DFT results

Ir(111)-(2×2) with 0.25 ML of O in fcc sites, N atom (in H4NSi3; bonded to 3 Si, and to Ir of the surface) of reacted trisilylamine (split into H4NSi3 (on Ir and O) and 5 × H (on Ir)), surface coverage 0.98 nm⁻² by r2SCAN ΔSCF on r2SCAN+rVV10 geometries (remark: its lab check passed, but had no case like this; other products may be lower) -> core-level N 1s binding energy (from the Fermi level, calibrated to one measured line) 397.36 eV
(0001) surface of β-Si₃N₄ with NH₂ and NH coverages of 6.0 and 6.0 nm⁻², surface N atom (bonded to 2 H and Si, and to Al of the adsorbate; donating an H bond to N; level with the adsorbate-free surface's top heavy atom; one of 2 alike) beside the adsorbed product of the step N-H* + AlEt3 → N-AlEt2* + C2H6, surface coverage 0.67 nm⁻² by HSE06 ΔSCF on r2SCAN+rVV10 geometries (remark: its lab check passed, but had no case like this; the product may have lower forms) -> core-level N 1s binding energy (from the vacuum level of the adsorbate-free surface, calibrated to one measured line) 402.49 eV, core-level N 1s binding-energy shift (relative to the substrate's own line) 2.06 eV
OH-terminated α-cristobalite SiO₂(101) bearing 4.9 single Si–OH groups per square nanometer, N atom (in C6H17HfN2Se; bonded to 2 C and Hf; one of 2 alike) of the adsorbed product of the step O-Hf(NEtMe)3* + H2Se → O-Hf(NEtMe)2(SeH)* + HNEtMe (earlier: Hf(NEtMe)4 binds at O-H and loses NEtMe as HNEtMe), surface coverage 0.61 nm⁻² by PBEsol ΔSCF on r2SCAN+rVV10 geometries (remark: its lab check passed, but had no case like this; the product may have lower forms) -> core-level N 1s binding energy (from the vacuum level of the adsorbate-free surface, calibrated to one measured line) 402.96 eV
bare m-HfO₂(1̄11) surface, N atom (bonded to 2 C and Hf, and to Hf of the surface; one of 2 alike) of intact adsorbed Hf(NEtMe)4, surface coverage 0.76 nm⁻² by r2SCAN ΔSCF on r2SCAN+rVV10 geometries (remark: its lab check passed, but had no case like this) -> core-level N 1s binding energy (from the vacuum level of the adsorbate-free surface, calibrated to one measured line) 402.71 eV
bare AlN(101̄0) surface, surface N atom (bonded to 3 Al, and to B of the adsorbate; level with the adsorbate-free surface's top heavy atom) beside reacted BCl3 (split into BCl2 (on Al and N) and Cl (on Al)), surface coverage 1.08 nm⁻² by HSE06 ΔSCF on r2SCAN+rVV10 geometries (remark: its lab check passed, but had no case like this; other products may be lower) -> core-level N 1s binding energy (from the vacuum level of the adsorbate-free surface, calibrated to one measured line) 402.93 eV, core-level N 1s binding-energy shift (relative to the substrate's own line) 1.81 eV
TiN(111), with a full layer of O in the places of the next N, and H on one O in three, N atom (in NH3, which has no bond to the surface; bonded to 3 H; accepting an H bond from O) of reacted NH2 (turned into NH3 (with H from the slab, with no bond to the surface)), coverage 1.08 per nm² by RPBE ΔSCF on r2SCAN+rVV10 geometries (remark: its lab check passed, but had no case like this; an idealized termination; other products may be lower; a charge-transfer final state, so the main line may lie higher) -> core-level N 1s binding energy (from the Fermi level, calibrated to one measured line) 400.65 eV, core-level N 1s binding-energy shift (relative to the substrate's own line) 3.43 eV
clean (100) surface of silicon with p(2×2) ordering of buckled dimers, N atom (bonded to N and C, and to Si of the surface) of intact adsorbed benzotriazole, surface coverage 0.85 nm⁻² by PBEsol ΔSCF on r2SCAN+rVV10 geometries (remark: its lab check passed, but had no case like this; less sure, as electrons probably drifted into a level that the hole pulls down) -> core-level N 1s binding energy (from the vacuum level of the adsorbate-free surface, calibrated to one measured line) 406.06 eV
bare Ru(0001), N atom (bonded to H and 2 Si) of intact adsorbed SiMe3(NHSiMe3), coverage 0.99 per nm² by PBEsol ΔSCF on r2SCAN+rVV10 geometries (remark: its lab check passed, but had no case like this; at best metastable, as a reacted form is lower) -> core-level N 1s binding energy (from the Fermi level, calibrated to one measured line) 397.40 eV